Calculated properties

NiVSi (110) surface (F-43m), thickness t = 3.9 Å
functional: DFT (PBE)
work function: 4.38 eV

VHfO4 (010) surface (Cmmm), thickness t = 13.3 Å
functional: DFT (PBE)
work function: 5.15 eV